thermal RhSi ALD (first pulse: [RhCl(CO)$_{2}$]2, second pulse: SiH$_{4}$, substrate: Si-terminated RhSi(011), prototype: MnP, axes: b < a < c), doses: 10 Pa for 2 s then 100 Pa for 10 s, with 5 s purges; a mean-field microkinetic model on optB88-vdW//rev-vdW-DF2 (worse than guessing on published processes) (remark: this model missed its lab check; growth from the precursor alone may be false; the model has no sink for the precursor's carbon, so any that stays limits growth; some by-products' volatility is assumed; saturation is unsure, as dense layers rebuild the surface; self-limited growth; the deposit may be partly another silicide or the metal); net Rh GPC at 200 °C: 7.2 atoms/nm²; net Si GPC at 200 °C: 9.7 atoms/nm²